Calculated properties

YMoN2 in P-1, #2
functional: r2SCAN
E_form: -1.15 eV/atom

Ca4Au5Ge3 in Cm, #8
functional: r2SCAN
E_form: -0.78 eV/atom

Cu2InGaS4 in I-42m, #121
functional: r2SCAN
E_form: -0.68 eV/atom

ikunolite (Bi4S3)
functional: r2SCAN+D4
E_form: -0.28 eV/atom

Zr4AlC3 in P6_3/mmc, #194
functional: r2SCAN
E_form: -0.89 eV/atom

V8Ga in I4/mmm
functional: r2SCAN
E_form: -0.10 eV/atom

Er2TeO6 in P4_2/mnm, #136
functional: r2SCAN
E_form: -2.77 eV/atom

Sc4SeS5 in C2/m, #12
functional: r2SCAN
E_form: -2.07 eV/atom

SrMg2UN4 in Fmm2, #42
functional: r2SCAN
E_form: -1.14 eV/atom

LiCaBi in Pnma
functional: HSE06
E_form: -0.93 eV/atom

orthorhombic K3SbS4
functional: r2SCAN+rVV10
E_form: -1.08 eV/atom

YHf3N4 in R-3m, #166
functional: r2SCAN
E_form: -1.92 eV/atom

Pb4As3 in R-3m, #166
functional: optB86b-vdW
E_form: -0.01 eV/atom

Cu2SiTe3 in Cc, #9
functional: r2SCAN
E_form: -0.11 eV/atom

D022 TaNi3
functional: r2SCAN
E_form: -0.34 eV/atom

YAgPb in P-62m, #189
functional: r2SCAN
E_form: -0.50 eV/atom